orthorhombic VNb2WSe8 [Pmm2, No. 25] by r2SCAN+D3(BJ) => lattice constant a 3.398 Å, lattice constant b 12.88 Å, lattice constant c 5.875 Å, density 6.798 g/cm³, mean distance to the nearest neighbour 2.538 Å
monoclinic Mn3Pt7 [C2/m, No. 12] by r²SCAN => lattice constant a 14.21 Å, lattice constant b 3.928 Å, lattice constant c 5.509 Å, density 16.91 g/cm³, mean distance to the nearest neighbour 2.729 Å, β of the conventional cell 102.2 °
chalcopyrite copper aluminum telluride by HSE => lattice constant a 6.067 Å, lattice constant c 12.00 Å, density 5.197 g/cm³, mean distance to the nearest neighbour 2.611 Å, shortest distance from Cu to its first shell of neighbours 2.604 Å, longest distance from Cu to its first shell of neighbours 2.604 Å [experiment: a = 5.96 Å (chalcopyrite, 300 K), density 5.5 g/cm³ (chalcopyrite)]
tetragonal Fe2WCSn [P4/mmm, No. 123], +1% biaxial strain in the (001) plane by GGA-PBEsol => lattice constant a 3.967 Å, lattice constant c 4.087 Å, density 11.00 g/cm³, mean distance to the nearest neighbour 2.160 Å, shortest distance from C to its first shell of neighbours 1.984 Å, longest distance from C to its first shell of neighbours 2.043 Å
monoclinic Ba6SSe3Te2 [C2/m, No. 12] by HSE => lattice constant a 20.76 Å, lattice constant b 4.754 Å, lattice constant c 9.543 Å, density 4.885 g/cm³, mean distance to the nearest neighbour 3.310 Å, β of the conventional cell 103.3 °
C34H26 [P-1], at 0.5 GPa by rVV10 => lattice constant a 6.232 Å, lattice constant b 7.950 Å, lattice constant c 11.29 Å, density 1.325 g/cm³, mean distance to the nearest neighbour 1.132 Å, shortest distance from H to its first shell of neighbours 1.088 Å
trigonal Hf2CN4 [P-3m1, No. 164], +2% biaxial strain in the (0001) plane by HSE => lattice constant a 3.591 Å, lattice constant c 7.919 Å, density 7.979 g/cm³, mean distance to the nearest neighbour 1.735 Å, shortest distance from Hf to its first shell of neighbours 2.119 Å, longest distance from Hf to its first shell of neighbours 2.128 Å
triclinic SnGe2C3Si2 [P1, No. 1], +2.4% biaxial strain in the (001) plane by HSE => lattice constant a 4.983 Å, lattice constant b 4.993 Å, lattice constant c 5.793 Å, density 5.061 g/cm³, mean distance to the nearest neighbour 2.020 Å, shortest distance from Si to its first shell of neighbours 1.917 Å